1. HfTi2Os3Al6 in Imm2: PET-OMat-S (machine-learned potential) lowest ω$_{opt}$(Γ) (< 0 if imaginary) 59.42 cm⁻¹
2. Ga5AlP2As4 in R3, +1.2% uniaxial strain along [1-100]: SevenNet-0 (machine-learned potential) lowest ω$_{opt}$(Γ) (< 0 if imaginary) 74.42 cm⁻¹
3. Ga4Te3Se in P3m1, at 3 GPa: r2SCAN+D3(BJ) lowest ω$_{opt}$(Γ) (< 0 if imaginary) 26.45 cm⁻¹
4. tetragonal Ba$_{3}$In$_{2}$O$_{6}$ in I4/mmm, under uniaxial strain of +2% in the [110] direction, other dimensions fixed: PBEsol lowest ω$_{opt}$(Γ) (< 0 if imaginary) 45.78 cm⁻¹, one-third of the trace of the high-frequency dielectric tensor 4.860, n$_{∞}$ (orientational average) 2.204
5. trigonal ScGa$_{5}$N$_{6}$ in P3m1: PBEsol lowest ω$_{opt}$(Γ) (< 0 if imaginary) 58.80 cm⁻¹, one-third of the trace of the high-frequency dielectric tensor 6.172, κ$_{l}$,avg (300 K) 87.93 W m⁻¹ K⁻¹, phonon thermal conductivity perpendicular to the c-axis at 300 K 106.8 W m⁻¹ K⁻¹, average κ$_{L}$ at 300 K (isotopically pure) 99.62 W m⁻¹ K⁻¹, n$_{∞}$ (orientational average) 2.484
6. MgCd2Zn3S6 in P3m1: PET-MAD-S 1.6 (machine-learned potential) lowest ω$_{opt}$(Γ) (< 0 if imaginary) 29.79 cm⁻¹, κ$_{l}$,avg (300 K) 7.559 W m⁻¹ K⁻¹, phonon thermal conductivity perpendicular to the c-axis at 300 K 8.418 W m⁻¹ K⁻¹, c-axis phonon thermal conductivity κ$_{ph}$ at T = 300 K 5.839 W m⁻¹ K⁻¹, average κ$_{L}$ at 300 K (isotopically pure) 7.879 W m⁻¹ K⁻¹
7. AlInGaBAs4 in Pm: PET-OMat-S (machine-learned potential) lowest ω$_{opt}$(Γ) (< 0 if imaginary) 56.48 cm⁻¹
8. tetragonal Ta$_{2}$NbGa$_{2}$ in P4/mbm, at the lattice parameters of Ta$_{2}$NbSi$_{2}$: HSE06 lowest ω$_{opt}$(Γ) (< 0 if imaginary) 94.38 cm⁻¹